crystal; space group; system; method; result
Rh3V; Pm-3m; ε_[001] = +1.6%, uniaxial; PBEsol; "D_calc 11.12 g/cm^3; mean distance to the closest neighbouring atom 2.650 Å; minimum first-shell distance around V 2.650 Å; d_max from V to its first coordination shell 2.678 Å; average lateral strain -0.460 %"
ILiO4; I41/a; -; PBE0@PBE; calculated energy band gap 4.90 eV